{"compound": "BN", "space_group": "F-43m", "system": "Sb on B's site", "method": "DD-RSH-CAM", "remark": "a further charge may be stable", "most positive thermodynamically stable charge state [e]": 2, "minimum stable charge state [e]": 0.00}
{"compound": "YAG (Y3Al5O12)", "space_group": "Ia-3d", "system": "B on Al's site, on the 24d site with 4 O neighbours at a mean 1.77 Å", "method": "HSE06", "remark": "the carriers may be the host's own; a charge may not be stable", "most positive thermodynamically stable charge state [e]": 2}
{"compound": "wurtzite CdSe", "space_group": "P63mc", "system": "Ru atom occupying a Cd lattice site", "method": "DD-RSH-CAM", "remark": "a charge may not be stable", "most positive thermodynamically stable charge state [e]": 2}
{"compound": "wurtzite AlN", "space_group": "P63mc", "system": "H interstitial", "method": "r²SCAN with HSE06 band edges", "most positive thermodynamically stable charge state [e]": 1, "minimum stable charge state [e]": -1}